compound & space group & functional & resistivity rise at 300 K [% per K] & resistivity at 77 K [μΩ cm] & resistivity of 8nm wire along best of three axes at 300 K [μΩ cm] & current weighted mean free path at 300 K [nm] & Drude lifetime at 300 K [fs] & electronic thermal conductivity by Wiedemann Franz at 300 K [W/(m K)] \\
\hline
hexagonal Ba2 Cu1 P2 Pd1 & No. 187 & r²SCAN & 0.37 & 5.0 & 35 & 11 & 14 & 23 \\
hexagonal As1 Pt1 Sr1 & No. 194 & r²SCAN & 0.34 & 10 & 41 & 3.2 & 4.4 & 15 \\
ZrRh & Pnma & r²SCAN & 0.35 & 5.6 & 50 & 7.7 & 16 & 23 \\
orthorhombic ZrP$_{2}$ (zirconium diphosphide) & No. 62 & r²SCAN & 0.40 & 3.9 & 65 & 15 & 24 & 18 \\